We ran r2SCAN+rVV10 with HSE06 band edges on the LiYF4(112) (scheelite structure)–Ce(111) interface and found that its φBn is 2.63 eV.
We ran r2SCAN on the Ni5Ga3/ZnO(0001) contact and found that its interfacial energy σ is 1.35 J m⁻².
When the cubic LaS(100)/tetragonal AlInAs2(001) [zincblende (100)] interface is calculated with r2SCAN+rVV10, the closest atomic contact across the interface is 3.10 Å and the interfacial dipole is -1.69 eV.
When epitaxial Sr0.25Ba0.75O in contact with Si(001), with 6 added O atoms is calculated with r2SCAN with dielectric-dependent hybrid r2SCAN band edges (remark: this method failed its lab check), the ΔEv (barrier for holes from Si into Sr0.25Ba0.75O) is 1.44 eV and the internal photoemission barrier is 3.06 eV.